First-principles data

According to AM05, Ge6Si5C3 [Cm] has a DOS near EF (about ±0.4 eV) of 0.079 states/eV per atom. At the r²SCAN level, Ti8C6SbAs [P2/m] shows a DOS near EF (about ±0.4 eV) of 0.524 states/eV per atom and a ΔE_mix vs. R-3m Ti4C3As and R-3m Ti4C3Sb of 13.22 meV atom⁻¹. At the r2SCAN+SOC level, intermetallic IrSn2 [Fm-3m] shows a DOS near EF (about ±0.4 eV) of 0.401 states/eV per atom. At the mBEEF level, Mo3VSe7Te [P3m1] shows a DOS near EF (about ±0.4 eV) of 0.188 states/eV per atom, a spin polarisation near the Fermi level of 24.40 % and a maximum site-projected spin moment of 1.424 Bohr magnetons. At the r²SCAN level, a Zr_Mg^0 center (site 1 of 2) in Mg4ZrNb3N8 (magnesium zirconium niobium nitride) [R-3m] (32-atom supercell) shows a DOS near EF (about ±0.4 eV) of 0.319 states/eV per atom. Experimentally, UAs (Fm-3m) has an ordered moment of 2.25 μB (for U, low-temperature ordered state). At the LDA level, UAs (uranium arsenide) [Fm-3m] shows a DOS near EF (about ±0.4 eV) of 3.046 states/eV per atom, a spin polarisation near the Fermi level of 69.27 % and a maximum site-projected spin moment of 1.746 Bohr magnetons. At the r²SCAN level, a Fe_Mn center in intermetallic VMoMn4 [F-43m] (1/16 substitution) shows a DOS near EF (about ±0.4 eV) of 1.314 states/eV per atom. At the r2SCAN+SOC level, a V_Ir^0 center (next to 5 Ir, 2 Nb and 6 Ti) in intermetallic Ti5NbIr6 [Immm] (24-atom supercell) shows a DOS near EF (about ±0.4 eV) of 0.656 states/eV per atom. At the HSE06 level, intermetallic Ni8AgCu3Sn4 [P4/mmm] shows a DOS near EF (about ±0.4 eV) of 0.366 states/eV per atom. According to HSE06, a neutral O vacancy in Hf4O [Pm-3m] (40-atom cell) has a DOS near EF (about ±0.4 eV) of 0.557 states/eV per atom. According to r²SCAN, a Mg_Ti center in intermetallic TiCu2 [Fd-3m] (1/8 substitution) has a DOS near EF (about ±0.4 eV) of 0.741 states/eV per atom, a spin polarisation near the Fermi level of 12.02 %, a total magnetic moment per cell of 13.2 Bohr magnetons and a maximum site-projected spin moment of 1.434 Bohr magnetons. According to r²SCAN, a V_O^0 center (site 5 of 5) in Cu8O7 (copper oxide) [I-4m2] (30-atom supercell) has a DOS near EF (about ±0.4 eV) of 0.272 states/eV per atom, a spin polarisation near the Fermi level of -21.71 %, a total magnetic moment per cell of 9.918 Bohr magnetons and a maximum site-projected spin moment of 0.659 Bohr magnetons. According to HSE06, Pd substituting for W in hP12-WB2 [P63/mmc] (6.25% Pd) has a DOS near EF (about ±0.4 eV) of 0.202 states/eV per atom. According to r2SCAN+SOC, a Cd_Pd center (site 2 of 2) in intermetallic Zr8RhPd3 [P4/mmm] (1/12 substitution) has a DOS near EF (about ±0.4 eV) of 0.716 states/eV per atom. According to PBEsol, Ca2Zn4InGa3 [P-4m2] has a DOS near EF (about ±0.4 eV) of 0.337 states/eV per atom. At the HSE06 level, IrPdCo2Si2 (iridium palladium cobalt silicide) [P4mm] shows a DOS near EF (about ±0.4 eV) of 0.256 states/eV per atom, a spin polarisation near the Fermi level of -37.54 % and a maximum site-projected spin moment of 1.689 Bohr magnetons. According to PBEsol+SOC, AlB2-type MgB2 [P6/mmm] has a DOS near EF (about ±0.4 eV) of 0.228 states/eV per atom. According to HSE06, La4In2O (lanthanum indium oxide) [I4/mmm] has a DOS near EF (about ±0.4 eV) of 0.576 states/eV per atom. According to PBEsol, a Be_Fe center in tetragonal FeSi2 (1/8 substitution) has a DOS near EF (about ±0.4 eV) of 0.398 states/eV per atom. At the r²SCAN level, W3B4 (tungsten boride) [Immm] shows a DOS near EF (about ±0.4 eV) of 0.342 states/eV per atom. According to PBEsol, YZrSb (yttrium zirconium antimonide) [I4/mmm] has a DOS near EF (about ±0.4 eV) of 0.902 states/eV per atom. According to MS-B86bl, a Cd_Au center in intermetallic Mg6AuZn [C2/m] (1/4 substitution) has a DOS near EF (about ±0.4 eV) of 0.340 states/eV per atom. According to optB86b-vdW, intermetallic Co2PtNi2Al3 [Cmmm] has a DOS near EF (about ±0.4 eV) of 0.842 states/eV per atom. According to HSEsol+SOC, Ca2LaYIr2Zn2 [C2] has a DOS near EF (about ±0.4 eV) of 0.519 states/eV per atom.